insertion reaction Sn(CH3)4 + GeH2 → Sn(GeH2CH3)(CH3)3 in the gas phase
functional: ωB97M-V//ωB97X-D3(BJ)
remark: this method missed its lab check on activation energies
enthalpy of activation at 298 K (singlet pathway, from separated reactants): 11.6 kJ/mol

a Si vacancy near the interface of Si4O5N2 on Si(001), 1.0 Å into the Si from interface 1, at a site bonded to 1 O + 3 Si
functional: TASK
remark: one site in one model; one charge is only metastable; its rebonding leaves an atom further out short of a bond; the same calculation in HSE06 missed its lab check
trap energy E_T − E_V for the +2/+1 transition, referenced to the Si valence band: -0.50 eV

amorphous indium gallium oxide with an atomic In:Ga ratio of 1:2, Ga atom (bonded to 5 O; to 4 O without the defect; 3.01 Å from the defect) at an O vacancy holding two H (charge 0; as two H on metals; the missing O was bonded to 3 Ga; nearest metals Ga at 1.9 Å, Ga at 2.3 Å, Ga at 2.7 Å, Ga at 3.0 Å and Ga at 3.3 Å)
functional: HSE06 on r2SCAN geometries
remark: such values missed their lab check; a learned potential made the glass; includes a lasting rearrangement of the glass
⁷¹Ga quadrupolar coupling constant C_Q: 32.0 MHz

(2×1) Si(100) with H on every dimer atom, one each, etch step I(g) → I (on its neighbour Si), with the surface's Si-Si (the named bond) parted, and Si-H formed (the first reaction of I• near the Si-Si dimer bond of (*Si)2(*SiH)SiI), lateral cell area of 1.18 nm²
functional: rev-vdW-DF2//r2SCAN+rVV10
remark: r2SCAN+rVV10 missed its lab check on barriers; a barrierless path may exist; another bond may react more easily; semilocal DFT tends to lower or remove radicals' barriers; the etchant has already bound at the start; the saddle may be that of another motion
reaction barrier with respect to the adsorbed reactant: 0.08 eV
overall barrier height, max(E_j − E_i) for state j after state i: 0.08 eV

the reaction SiH3Cl* → SiH3* + Cl* on Si-terminated tetragonal WSi2(112) precovered with 4.0 N(CH3)2 per nm², 1.24 nm² cell
functional: rev-vdW-DF2
remark: this method missed its lab check on clean surfaces' barriers; the barrier may be too high, as the path starts above the reactants' lowest state
E_a from the adsorbed reactant: 1.40 eV
E_a,rev (from separately adsorbed products): 2.20 eV
TS energy vs. gas-phase reactant: 1.09 eV
E_TS(covered) − E_TS(clean), both relative to the gas phase: 1.16 eV

outward diffusion of O at the Ru(10-10) surface, the most weakly bound atom of an adsorbed layer of 14.4 O atoms/nm² (10 per cell), with the others left on the surface, from its most stable site up to 2.15 Å deep to that on the surface
functional: r2SCAN+rVV10 + harmonic transition-state theory on rescaled rev-vdW-DF2 geometries and vibrations
remark: not checked against measurements
log₁₀ k (T = 200 °C, k in s⁻¹): 4.9
log₁₀ k (T = 300 °C, k in s⁻¹): 6.4
log₁₀ k (T = 400 °C, k in s⁻¹): 7.4

B diffusion along the coincidence interface of Rh(111) with two sheets of graphene, commensurate 13:16 surface cells, θ = 13.9°, ε(graphene) = -1.6%, -1.6%
functional: rev-vdW-DF2
remark: the same calculation in r2SCAN missed its lab check; an idealized interface
segregation energy referenced to the solute's lowest-energy site in bulk Rh (negative values favor segregation): -0.38 eV

C2H4 adsorbed on the Al/Cu-terminated (101) surface of θ-CuAl2
functional: RPBE//rev-vdW-DF2
remark: the same calculation in rev-vdW-DF2 missed its lab check
adsorption energy ΔE_ads (exothermic negative): 0.09 eV
ΔE_form (ref. CH4(g) and H2(g)): 2.52 eV

amorphous InGaZnO_x (In/Ga/Zn molar ratio 1/2/1), O atom (bonded to 1 In and 2 Ga; to 2 In and 2 Ga without the defect; 3.34 Å from the defect) at an O vacancy holding one H (charge -1; as H on metal; the missing O was bonded to 1 In and 2 Ga; nearest metals Ga at 1.7 Å, Ga at 2.1 Å, Ga at 2.5 Å, In at 3.2 Å and In at 3.4 Å)
functional: DFT-r2SCAN
remark: not checked against measurements; a learned potential made the glass; metals trap two of the electrons, and in HSE06 such forms are almost never as stable as charge +1; includes a lasting rearrangement of the glass; without the cell's charged background, about 0.2 eV higher per unit of positive charge; with the core hole its sign may differ
ΔE_B(O 1s, initial state) with respect to the pristine-film O average: 0.48 eV
O 1s binding energy shift without final-state effects, relative to the same atom in the absence of the defect: -0.19 eV

Mg-Ti co-doped wurtzite AlN with 8.33% Mg and 8.33% Ti on the cation sites, (0001) film, biaxial strain ε = -2%, one Al40Mg4Ti4N48 quasirandom cell, lowest-lying unconstrained +P to −P path found, 48 f.u.
functional: r2SCAN+rVV10
remark: not checked against measurements
polarisation switching barrier: 88.0 meV per formula unit

TiO2 (anatase, (101) surface, no adsorbates), ordered monolayer of the carboxylic acid C13H23F3O2 (R-COOH → RCOO* + H*, R = 12,12,12-trifluorododecyl, H* on a surface anion), 3.88 × 10¹⁴ molecules/cm², 3 per cell
functional: r2SCAN+rVV10 on rev-vdW-DF2 geometries
remark: this kind of calculation missed its lab check; such changes were mostly too negative; protons moved, so the layer isn't quite the equation's product
Φ_coated − Φ_uncoated (step in E_vac at zero band bending): -0.28 eV

unsaturated bond on a Ga atom bonded to three As atoms, close to the interface of Al2O3 on In0.5Ga0.5As(110), 1.2 Å into the In0.5Ga0.5As from interface 1, the upper (110) face of In0.5Ga0.5As against Al2O3, total charge +1, reaction: Ga-H + H in a bond of the channel → bare Ga + H2
functional: DFT-HSE06
remark: one path at one site in one model; the bonds that change differ from those named; the reactants have a lower arrangement; not checked against measurements
initial-state energy relative to an isolated neutral dangling bond, gas-phase H2 and a hole at the valence-band maximum of In0.5Ga0.5As: -0.31 eV